Computed values

reaction SiCl4* → SiCl3* + Cl* on Ni-terminated δ-Ni2Si(100) (axes b < a < c) precovered with 13.4 Si per nm², lateral cell area: 1.05 nm²; optB88-vdW//rev-vdW-DF2 (remark: the same calculation in rev-vdW-DF2 missed its lab check on clean surfaces' barriers; the saddle is mainly another motion than the bond's breaking); activation energy from the adsorbed reactant: 0.57 eV; transition-state energy referenced to the vapor-phase reactant: 0.01 eV
polar orthorhombic (Pca21) Hf0.5Zr0.5O2 with Ba on 6.25% of the cation sites and compensating vacancies on 3.12% of the O sites, Hf15Zr15Ba2O62 SQS supercell, one configuration, matched to the polar phase's (111) plane at 0% biaxial strain, own lowest-energy orientation; r2SCAN+rVV10; ECN of Ba: 6.8; mean bond length at Ba sites: 2.607 Å; ECN of Hf: 6.6; mean bond length at Hf sites: 2.126 Å; ECN of Zr: 6.4; mean bond length at Zr sites: 2.138 Å
shorted capacitor of wurtzite Al0.67Sc0.33N (0001) on Pt(111) and under Nb-ended NbN(111), 8 cation planes thick, ordered alloy with zigzag chains of the rarer cation, fcc Pt and rock-salt NbN strained to fit the film, abrupt single-domain model, polarized away from the top interface; RPBE on r2SCAN+rVV10 geometries (remark: the same calculation in HSE06 missed its lab check; the top electrode is strained by up to 5.0%); electron Schottky barrier height with polarization pointing away from the interface: 1.11 eV; electron Schottky barrier height with polarization pointing toward the interface: 2.02 eV; hole Schottky barrier height with polarization pointing away from the interface: 1.92 eV; depth of the valence-band maximum below the electrode Fermi level (P toward the interface): 1.00 eV
adsorbate-free W(110), reaction SiCl4 → SiCl3* + Cl* (dissociative adsorption), lateral cell area of 1.13 nm²; RPBE//r2SCAN+rVV10 (remark: not checked against measurements; other bonds change too); overall reaction energy, from the separated reactants to the product: -1.73 eV
scission of surface-bound Ir(C2H4)2 into surface-bound Ir(C2H4) and C2H4 on Ir(100); rev-vdW-DF2 (remark: this method missed its lab check; a bond is so stretched that an adsorbate may be little more than its pieces); activation energy from the adsorbed reactant: 0.19 eV
monoclinic HfO2 [P2_1/c], In(Hf)-In(Hf) associate, q = -1, S = 1/2, approximately C1 symmetry; hybrid DFT (HSE06) (remark: this charge is never the stable one); N↑ − N↓ summed over all Hf atoms: -0.02 electrons; N↑ − N↓ summed over all In atoms: -0.01 electrons; N↑ − N↓ summed over all O atoms: 1.02 electrons
wurtzite CdS [P6_3mc], point defect Bi(S); G0W0 from r2SCAN + r2SCAN+rVV10 relaxation energies (remark: spin-orbit coupling matters here, and is left out; not converged with the cell's size; not checked against measurements); E(0/1-) - E_VBM: 1.68 eV
bare (100)-oriented germanium surface with asymmetric dimers in a primitive (2×2) pattern, C atom (bonded to 3 H and Si; one of 3 alike) of intact adsorbed SiMe3(OMe), surface coverage 0.78 nm⁻²; PBEsol ΔSCF on r2SCAN+rVV10 geometries (remark: not checked against measurements); C 1s BE shift, ref. C bonded to 3 H and Si in gaseous SiMe3(OMe): -0.56 eV
the aqueous cleavage of the Si-Ge bond of SiH2F-GeH3 (a cluster model of SiGe) by F⁻, 3 further explicit waters, etchant at 1 mol/L, associative path; ωB97M-V/C-PCM//B3LYP-D4 (remark: this method missed its lab check; no saddle was found, so a constrained structure stands in for it); ΔG(TS3, Si–O formation) vs. separated reactants at 25 °C: 19.9 kJ/mol
amorphous In-Ga-Zn oxide (In:Ga:Zn = 1:1:4), O atom (bonded to 2 In, 1 Ga and 1 Zn; 3.54 Å from the defect) at an O vacancy with one H 4.2 Å away (charge -1; as H on metal; the missing O was bonded to 1 In and 3 Zn; the metals nearest to the vacant site are Ga at 1.5 Å, In at 1.8 Å, Zn at 2.5 Å, Zn at 2.6 Å and Zn at 3.3 Å); LAK on r2SCAN geometries (remark: such values missed their lab check; a learned potential made the glass; metals trap two of the electrons, and in HSE06 such forms are almost never as stable as charge +1); nuclear quadrupole coupling constant C_Q of ¹⁷O: 2.63 MHz
cassiterite (SnO2), point defect Cr(Sn), charge -1, spin 3/2, about D2h symmetry, nucleus: O with 1 Cr at 2.02 Å and 2 Sn at 2.03 to 2.04 Å, 2.02 Å from the atom with the most spin, mean of 4 alike; r2SCAN on HSE06 geometries; ¹⁷O quadrupole coupling constant: 6.04 MHz; N↑ − N↓ in the atom's Voronoi cell: 0.020 electrons
the aqueous cleavage of the Si-C bond of SiF3-CH=CH2 (a cluster model of a low-k film, as made or after a plasma) by F⁻, 3 further explicit waters, etchant at 1 mol/L, associative path; ωB97M-V/SMD//B3LYP-D4 (remark: this method missed its lab check); electronic part (gas phase) of the Gibbs activation barrier at 25 °C: 129.9 kJ/mol; implicit solvation term in ΔG‡ (25 °C): -15.2 kJ/mol; zero-point energy contribution to the Gibbs free energy of activation at 25 °C: -8.6 kJ/mol; thermal correction to ΔH‡ at 25 °C (ZPE not included): -5.3 kJ/mol; contribution of the entropy of activation to ΔG‡ at 25 °C (−TΔS‡): 12.2 kJ/mol
bare 4H-SiC(11-20), etch step Cl2(g) → 2 Cl (each on 1 Si) (Cl2 breaking its Cl-Cl bond), 1.07 nm² cell; r2SCAN+rVV10 (remark: the saddle may be that of another motion); zero-point vibrational energy correction to the barrier from the adsorbed state: -0.01 eV; ZPE correction to E_TS (referenced to separated reactants): 0.01 eV
0/−1 couple [WOF(OH)2(H2O)2]/[WF(OH)4(H2O)]⁻ in water; ωB97M-V/SMD//B3LYP-D4 with 12 explicit outer waters (remark: the method's mean absolute error on like measurements is 0.19 V); standard potential E° vs. SHE: -1.20 V
gas-phase dissociative electron attachment e⁻ + NbCl4(OtBu) → NbCl4 + OtBu⁻; ωB97M-V//ωB97X-D3(BJ) (remark: not checked against measurements); thermodynamic energy threshold E_thr at 0 K: 1.57 eV
freestanding (111)-oriented HfO2 thin film 6 cation layers thick, cut from the ferroelectric orthorhombic Pca2_1 phase, polarization along c, 1 OH⁻ added on the face P points toward and 1 H⁺ on the face it points away from, 2 Al replacing Hf with 1 O vacancy per 45 Å² cell, dopants in the first cation layer of the face P points away from; r2SCAN on r2SCAN+rVV10 geometries (remark: the same calculation in r2SCAN+rVV10 missed its lab check; includes a lasting rearrangement of the host; the doped film is only metastable with the dopants in the middle); dopant segregation energy referenced to the central layers of the film (negative values favour segregation): -0.778 eV per Al
the gas-phase dissociation CoCp(PF3)⁻ → Co(PF3) + Cp⁻; ωB97M-V//ωB97X-D3(BJ) (remark: not checked against measurements; spin-contaminated); reaction energy for dissociation at 0 K: 3.34 eV
adsorbate-free MgO(100), ordered monolayer of the phosphonic acid C4H11O3P (R-PO(OH)2 → RPO3H* + H*, R = butyl, H* on a surface anion); BEEF-vdW on rev-vdW-DF2 geometries (remark: not checked against measurements; a small difference, which magnifies errors); incremental reaction energy per added molecule (3.25 → 3.79 nm⁻², negative if exothermic): -0.4 eV
sapphire (Al2O3), point defect Ni(i), charge +1, spin 1/2, about Ci symmetry, nucleus: O with 4 Al at 1.87 to 2.04 Å and 1 Ni at 2.13 Å, 2.13 Å from the atom with the most spin, mean of 2 alike; r2SCAN on HSE06 geometries (remark: in a test radical the isotropic part was over 25% off the all-electron value); Fermi contact hyperfine coupling a_iso of ¹⁷O: 10.0 MHz; ¹⁷O dipolar hyperfine coupling T (A∥ = a_iso + 2T): -0.60 MHz
SiO2 on GaN(1-100), Ga atom (bonded to 1 O at 1.87 Å and 3 N at 1.92 to 2.07 Å; 2.8 Å from the defect's centre; 1.6 Å into the GaN from the interface) at an N vacancy with added 2 H (charge 0; spin moment 1 μB; 0.3 Å into the amorphous SiO2 from the interface) in a stack; PBEsol ΔSCF on HSE06 geometries (remark: atoms' shifts narrowly missed their lab check; one small model of the interface; the mean of any spin-split line; atoms move off their sites; a lower structure may be missing); Ga 2p binding energy shift with respect to the same atom without the defect: -0.17 eV
nitrogen-doped polar orthorhombic Hf0.5Zr0.5O2 (space group Pca2_1), N on 3.12% of anion sites, compensating V_O on 1.56% of O sites, (001) film, 0% biaxial strain, one Hf16Zr16O61N2 SQS, lowest-barrier unconstrained switching path found, 32 f.u.; HSE06 on r2SCAN+rVV10 geometries (remark: not checked against measurements; the path passes a structure below both polar states); polarisation switching barrier: 42.8 meV per formula unit
extra H atom at an interstitial site near the amorphous La2O3/amorphous SiO2 interface, site in a-SiO2 at 3.5 Å from interface no. 2, bound to 1 O in the +1 state and to 1 Si in the -1 state, Fermi energy at the a-La2O3 valence band edge, vs. H2 molecules; HISS (remark: one site in one model; its depth differs with its charge; not checked against measurements); formation energy for a defect charge of -1: 4.54 eV
splitting of adsorbed Al(C2H5)2Cp into adsorbed Al(C2H5)2 and adsorbed cyclopentadienyl on Al/Co-terminated CoAl(110); optB88-vdW//rev-vdW-DF2 (remark: the same calculation in rev-vdW-DF2 missed its lab check; an adsorbate's ring lies on the surface, and has nearly left its metal; the program warned about an electronic state; no saddle was found on the path); E_a along the proposed path (from the adsorbed reactant): 0.40 eV
hexagonal NbN [P-6m2], Ga dissolved, element-rich limits at μ_i = μ_i(pure element) or where a vacancy formation energy reaches zero, other compounds neglected; RPBE on r2SCAN geometries (remark: the same calculation in r2SCAN missed its lab check); Q (V_Nb mechanism, equilibrium, Nb-rich, from the most stable site): 5.18 eV; activation energy for N-vacancy-mediated diffusion at equilibrium under Nb-rich conditions, referenced to the most stable site: 5.60 eV; activation energy for Nb-vacancy-mediated diffusion at equilibrium under N-rich conditions, referenced to the most stable site: 3.27 eV; Q (V_N mechanism, equilibrium, N-rich, from the most stable site): 11.33 eV